DFT results

CuF₂LiPb₂S₂ (P4̄m2) (biaxially strained by -1.2% in the (001) plane) was studied in HSE06 hybrid DFT, where its lattice strain Δd/d_0 of the (001) planes equals 1.421 %.
CrCo8 (I4/mmm) (+2.4% uniaxial strain along [100], other dimensions held) was studied in MEAM (force field), where its ΔE vs. the undeformed cell equals 5.697 meV atom⁻¹ and its uniaxial stress (tension positive) equals 6.654 GPa.
Within DFT-LDA, Al₂MnV (P4/mmm) (biaxially strained by -3% in the (001) plane) is found to have a net magnetization of 0.57 Bohr magnetons per atom.
Within HSE06 hybrid DFT, Ag₅F₄I (I4/m) (remark: doubtful: it includes the strain energy of another functional's geometry) is found to have a ΔE_f of -0.95 eV atom⁻¹.